Formula; System; Theory; Mean anion displacement relative to the cations [Å]; Effective charge per anion over the polarisation reversal path [e]
polar orthorhombic (Pca21) HfO2 with Y on 6.25% of the cation sites and compensating vacancies on 1.56% of the O sites; (111) film at -1% biaxial strain, one quasi-random Hf30Y2O63 cell, uniform polarization reversal with the polar and spacer layers swapping roles; r2SCAN+rVV10; 0.554; -1.95